Within Stillinger-Weber (force field), Cd2Zn4S2TeSe3 (Cm) is found to have a volume of 24.5 Å³ per atom.
Li5PO (P4/mmm, No. 123) was studied in PBEsol, where its lowest optical phonon at the zone centre (negative if imaginary) equals 133.0 cm⁻¹.
LaSbS (P4/nmm, No. 129) was studied in r2SCAN (remark: doubtful: it includes the strain energy of another functional's geometry), where its formation energy equals -1.83 eV per atom.
Within MACE-MPA-0 (machine-learned potential), Fe5Co6Pb (Immm, No. 71) is found to have a bulk modulus of 192 GPa.
Ag4In4Se5S3 (P1) (-2% biaxial strain in the (001) plane) was studied in r2SCAN, where its energy relative to the unstrained cell equals 4.294 meV/atom and its mean in-plane stress, positive in tension equals -1.233 GPa.
Ga2Al2B3Sb7 (R3m, No. 160) was studied in r2SCAN, where its density equals 5.251 g/cm³, its mean distance to the nearest neighbour equals 2.442 Å, its lattice constant a equals 4.078 Å, its lattice constant c equals 71.00 Å and its mean distance from the Sb site to its first shell of neighbours equals 2.507 Å.
Sr4AuCu3 (Pmm2, No. 25) was studied in BEEF-vdW, where its formation energy equals -0.31 eV per atom.
Within r2SCAN+rVV10, HfZrCo2B6 (C2/m, No. 12) (lattice parameters set to HfTiCo2B6 values) is found to have a density of states within about 0.4 eV of the Fermi level of 0.195 states/eV per atom.
Al6Sb5As (Cm, No. 8) was studied in r2SCAN, where its hole mass (harmonic mean over directions) equals 0.209 m_e.
CrNi6Si (P4/mmm, No. 123) was studied in PBEsol, where its density equals 8.540 g/cm³, its mean distance to the nearest neighbour equals 2.454 Å, its lattice constant a equals 3.478 Å, its lattice constant c equals 6.947 Å and its mean distance from the Si site to its 12 nearest neighbours equals 2.454 Å.
Within PET-OMat-S (machine-learned potential), Na2Cu2CrTe4 (C2/m, No. 12) is found to have a lowest optical phonon at the zone centre (negative if imaginary) of 54.87 cm⁻¹.
Sn4GaS8 (F-43m) was studied in r2SCAN, where its density of states within about 0.4 eV of the Fermi level equals 0.467 states/eV per atom, its shear modulus (Hill average) equals 14.09 GPa, its Young's modulus (Hill average) equals 38.51 GPa, its elastic constant C11 equals 60.36 GPa, its elastic constant C12 equals 41.89 GPa and its elastic constant C44 equals 18.70 GPa.